According to DFT-HSE06, Cd₂AsP (P2₁/c, monoclinic) has a computed min. direct gap of 1.07 eV.
According to HSE06, with a shift set by hand, chalcopyrite CuBS₂ (wavelength: 355, thickness: 2000, diameter: 80, bias: 5, gap: HSE06, bands: semilocal, shift: 0.26) (remark: with an input set by hand) has a computed photodiode band gap of 3.02 eV.
According to r2SCAN, from the optical spectrum, TaTi₃Mg₈CO₇N₄ (P3m1, trigonal) has a free-carrier plasma frequency ωp of 3.00 eV.
At the optB86b-vdW level, GeF₄ (I4/mmm, tetragonal) shows a net magnetic moment μ of 0.00 μ_B/atom.
At the DFT-r2SCAN level, Pt₃Co (Cmmm, orthorhombic) shows a ΔEf of -0.11 eV/atom.
At the r2SCAN with independent particles and HSE06's gap level, LiSiSe (P3̄m1, trigonal) shows a polarization anisotropy of the absorption onset of 1.45 eV, an ion-clamped dielectric constant within the independent-particle approximation (IPA) of 7.06, a theoretical maximum solar cell efficiency for a film 500 nm thick of 30.7 % and an α at λ = 589 nm of 3.27 per μm.
At the r2SCAN+rVV10 level, Au₂S (Pn3̄m, cubic) (remark: with spin-orbit coupling) shows a formation energy ΔEcp relative to the most competing phases of 58 meV atom⁻¹.
At the DFT-r2SCAN level, Os₈Hf₇Sc (Pm3̄m, cubic) shows a computed Eg of 0.00 eV.
According to DFT-HSE06, AlAsO₄ (P1̄, triclinic) has a computed Eg of 4.46 eV.
At the DFT-PBEsol level, Mg3GaO (Pm-3m) shows a volume per atom of 15.3 Å^3/atom.
At the isotropic Eliashberg theory in r2SCAN level, CoBeB3 (Pmn21) (spin-orbit: if heavy) shows a r2SCAN-based isotropic Migdal–Eliashberg critical temperature corrected for spin-orbit interaction where applicable of 28.7 K.
According to phonons alone in PBEsol, with the spins held in order, at 300 K, Pt₄Co₅ (Fm3̄m, cubic) has a phonon-limited electrical resistivity at 300 K of 12.42 μΩ cm and an electronic mean free path ℓ (300 K, phonon scattering only) of 16.3 nm.